Simulation summary

Task: estimate the r2SCAN+rVV10 with HSE06 band edges result for the bismuth trifluoride (100)/Sb<sub>2</sub>Te<sub>2</sub>Se(0001) heterojunction.
Answer: valence offset (film less substrate) -3.32 eV and conduction offset (film less substrate) 2.24 eV

Q: What does r2SCAN+rVV10 with HSE06 band edges give for the hexagonal cadmium sulfide (10-10)/arsenic telluride (100) heterojunction?
A: The valence offset (film less substrate) is -1.19 eV and the conduction offset (film less substrate) is 0.341 eV.

Task: estimate the r2SCAN+rVV10 with HSE06 band edges result for the hexagonal boron nitride (0001)/cubic cadmium selenide (110) heterojunction.
Answer: valence offset (film less substrate) -0.514 eV and conduction offset (film less substrate) 3.61 eV

Q: What does r2SCAN+rVV10 with HSE06 band edges give for the La<sub>3</sub>TaO<sub>7</sub>(100)/bismuth metasilicate (100) heterojunction?
A: The valence offset (film less substrate) is 0.820 eV and the conduction offset (film less substrate) is 2.01 eV.

Task: estimate the r2SCAN+rVV10 with HSE06 band edges result for the cubic lanthanum oxide (110)/mercuric fluoride (110) heterojunction.
Answer: valence offset (film less substrate) 1.55 eV and conduction offset (film less substrate) 3.98 eV

Q: What does r2SCAN+rVV10 with HSE06 band edges give for the hexagonal copper aluminum oxide (11-20)/RbTbSe<sub>2</sub>(10-14) heterojunction (remark: 4f levels left out)?
A: The valence offset (film less substrate) is -0.456 eV and the conduction offset (film less substrate) is 0.508 eV.

Q: What does r2SCAN+rVV10 with HSE06 band edges give for the copper(I) chloride (110)/scandium aluminate (001) heterojunction?
A: The valence offset (film less substrate) is 2.86 eV and the conduction offset (film less substrate) is -1.32 eV.

Task: estimate the r2SCAN+rVV10 with HSE06 band edges result for the strontium zinc oxide (001)/silicon(111) heterojunction.
Answer: valence offset (film less substrate) -3.05 eV and conduction offset (film less substrate) -0.313 eV

Task: estimate the r2SCAN+rVV10 with HSE06 band edges result for the gallium antimonide (111)A/Ca<sub>2</sub>PI(0001) heterojunction.
Answer: valence offset (film less substrate) 0.583 eV and conduction offset (film less substrate) -1.13 eV

Q: What does r2SCAN+rVV10 with HSE06 band edges give for the tantalum borate (110)/Ba<sub>2</sub>ZrO<sub>4</sub>(001) heterojunction?
A: The valence offset (film less substrate) is -3.83 eV and the conduction offset (film less substrate) is -3.15 eV.

Task: estimate the r2SCAN+rVV10 with HSE06 band edges result for the rubidium telluride (111)/copper gallium sulfide (101) heterojunction.
Answer: valence offset (film less substrate) 1.08 eV and conduction offset (film less substrate) 1.42 eV

Task: estimate the r2SCAN+rVV10 with HSE06 band edges result for the barium orthotitanate (10-1)/holmium oxide (110) heterojunction (remark: 4f levels left out).
Answer: valence offset (film less substrate) -0.673 eV and conduction offset (film less substrate) -0.445 eV

Task: estimate the r2SCAN+rVV10 with HSE06 band edges result for the cubic zinc sulfide (110)/K<sub>3</sub>OI(110) heterojunction, lattice match 2.
Answer: valence offset (film less substrate) 0.0964 eV and conduction offset (film less substrate) 1.15 eV

Q: What does r2SCAN+rVV10 with HSE06 band edges give for P42/mnm MgF2(100) on F-43m ErNiSb(110) (remark: 4f levels left out)?
A: The valence offset (film less substrate) is -7.62 eV and the conduction offset (film less substrate) is 1.61 eV.

Task: estimate the r2SCAN+rVV10 with HSE06 band edges result for the indium monosulfide (100)/yttrium fluoride (010) heterojunction.
Answer: valence offset (film less substrate) 3.54 eV and conduction offset (film less substrate) -4.89 eV

Q: What does r2SCAN+rVV10 with HSE06 band edges give for the CaIn<sub>2</sub>P<sub>2</sub>(0001)/gallium germanium telluride (0001) heterojunction?
A: The valence offset (film less substrate) is 0.263 eV and the conduction offset (film less substrate) is 0.601 eV.

Task: estimate the r2SCAN+rVV10 with HSE06 band edges result for the Bi<sub>2</sub>OS<sub>2</sub>(001)/barium hydride (001) heterojunction, lattice match 2.
Answer: valence offset (film less substrate) 0.271 eV and conduction offset (film less substrate) -2.67 eV

Q: What does r2SCAN+rVV10 with HSE06 band edges give for the molybdenum trioxide (100)/cubic zirconia(110) heterojunction?
A: The valence offset (film less substrate) is -1.93 eV and the conduction offset (film less substrate) is -3.72 eV.

Task: estimate the r2SCAN+rVV10 with HSE06 band edges result for R-3m RbSmSe2(10-14) on F-43m AlSb(110) (remark: 4f levels left out).
Answer: valence offset (film less substrate) -1.10 eV and conduction offset (film less substrate) -0.146 eV

Q: What does r2SCAN+rVV10 with HSE06 band edges give for P63/mmc WS2(0001) on R-3 Ba2BiSbO6(0001)?
A: The valence offset (film less substrate) is -0.624 eV and the conduction offset (film less substrate) is -1.82 eV.

Task: estimate the r2SCAN+rVV10 with HSE06 band edges result for the copper aluminum diselenide (110)/calcium fluoride (110) heterojunction.
Answer: valence offset (film less substrate) 5.20 eV and conduction offset (film less substrate) -1.98 eV

Q: What does r2SCAN+rVV10 with HSE06 band edges give for Pna21 BiInO3(110) on C2/c NdB3O6(10-1) (remark: 4f levels left out)?
A: The valence offset (film less substrate) is 0.960 eV and the conduction offset (film less substrate) is -2.65 eV.

Task: estimate the r2SCAN+rVV10 with HSE06 band edges result for C2/m Al2O3(100) on Pnnm RuP2(101).
Answer: valence offset (film less substrate) -3.04 eV and conduction offset (film less substrate) 2.55 eV

Task: estimate the r2SCAN+rVV10 with HSE06 band edges result for the magnesium cyanamide (01-12)/calcium oxide (100) heterojunction.
Answer: valence offset (film less substrate) 0.188 eV and conduction offset (film less substrate) -0.0971 eV